Computed values

Crystal; Case; Theory; Remark; Result
glassy Si3N4; one Ar atom, at one cell's lowest site, centred 2.36 Å from the nearest atom of the undisturbed glass, closest contact Ar to N 2.57 Å, at rest; r2SCAN+rVV10; a learned potential made the glass; "highest harmonic normal-mode frequency of the gas species with the glass network fixed 260 1/cm; 2nd highest guest harmonic frequency in the frozen-host approximation 190 1/cm; guest harm. vib. freq. (3rd highest, glass fixed) 120 1/cm"
NiCl2(10-14); reaction Ni(CF3COO)2* → Ni vacancy + Ni(CF3COO)2(g) at a top Ni atom (originally bonded to 5 Cl), 1.44 nm² cell; rev-vdW-DF2//r2SCAN+rVV10; "not checked against measurements; another spin state is close in energy"; energy to desorb the etch product 2.65 eV
SiF3N(CH3)2 adsorbed on Si-terminated tetragonal MoSi2(112); -; RPBE//rev-vdW-DF2; the same calculation in rev-vdW-DF2 missed its lab check; "adsorption energy E_ads (negative = bound) 0.20 eV; formation energy w.r.t. CH4(g), NH3(g), SiH4(g), HF(g) and H2(g) -1.44 eV"
hydroxylated α-Al2O3(0001), with 5.1 terminal OH and 5.1 bridging OH per nm²; etch step *Al + *OH + HF(g) → *Al-F + H2O(g) (HF turning OH into H2O), 1.37 nm² cell; r2SCAN+rVV10; -; d_Al-F (new bond, product) 1.65 angstrom
gas-phase abstraction Ru(cymene)(tmm) + CH3 → Ru(cyclo[C(C(CH3)2)CHCHC(CH3)CHCH])(tmm) + CH4; cymene: p-cymene, tmm: trimethylenemethane; ωB97X-D3(BJ); -; "ΔSr(T = 298 K, P = 1 bar) -3.6 J/(mol K); reaction zero-point energy change ΔE_ZPE 2.8 kJ/mol"
the aqueous conversion of [NiF2(OH)(H2O)3]⁻ (distorted octahedral, triplet) to [NiF2(OH)(H2O)]⁻ (tetrahedral, triplet); balanced by liquid water; r2SCAN-D4/SMD//B3LYP-D4 with no outer waters; not checked against measurements; ΔG⦵ at 25 °C 21.6 kJ/mol
dissociation of an isolated GeCl2(OH2) molecule into GeCl(OH2) and Cl⁻ upon capture of a free electron; -; CCSD(T)//ωB97X-D3(BJ); not checked against measurements; thermochemical threshold at 0 K 0.62 eV
M-phase (P21/c) ZrO2 (001) film with 6 layers of metal ions and vacuum on both sides; with 1 × (O replaced by 2 Cl) on each face per 27 Å² cell; HSE06 on r2SCAN+rVV10 geometries; "not checked against measurements; the k-mesh can miss a band edge"; χ (bulk CBM, two-surface average) 3.88 eV
the reaction CCCCC* → CCC* + C2* on Si-terminated C54-TiSi2(111); -; r2SCAN+rVV10//rev-vdW-DF2; "not checked against measurements; the surface itself rearranges"; reaction energy for separately adsorbed reactants and products 0.62 eV
amorphous InGaZnO4 of low density (5.24 g/cm³); "O atom (bonded to 1 In and 2 Ga; 3.26 Å from the defect) at an O vacancy (charge +2; the missing O was bonded to 1 Ga and 2 Zn; nearest metals Zn at 2.1 Å, Zn at 3.1 Å, Zn at 3.3 Å, Zn at 3.4 Å and In at 3.4 Å)"; HSE06 on r2SCAN geometries; "such values missed their lab check; a learned potential made the glass; includes a lasting rearrangement of the glass"; ¹⁷O quadrupole coupling constant (C_Q) 6.72 MHz
wurtzite ZnO with Mg on 25% of the cation sites, with the dopants confined to every second basal plane; stress-free, Zn36Mg12O48 cell, lowest unconstrained path found for polarization reversal in 48 formula units; PBEsol; not checked against measurements; switching barrier Eb 54.4 meV per formula unit
two-atom system of uncharged Y and Lu in free space; lowest electronic state found, spin-unrestricted; scalar-relativistic r2SCAN; -; "excess of α over β electrons at an interatomic distance of 0.8 Å 2; excess of α over β electrons at an interatomic distance of 0.9 Å 2; excess of α over β electrons at an interatomic distance of 1 Å 0.00; excess of α over β electrons at an interatomic distance of 1.1 Å 0.00; excess of α over β electrons at an interatomic distance of 1.2 Å 2; excess of α over β electrons at an interatomic distance of 1.3 Å 4"